First-principles data

compound, space group, system, functional, remark, computed minimum direct band gap [eV]
SbGa3S4Te2, Cm, -, M08-HX, -, 3.640
AsFCl₂, Cm, at 2 gigapascals, r²SCAN+D3(BJ), doubtful: it relaxed to a cell whose proportions differ from the given one's by over 8%, 4.016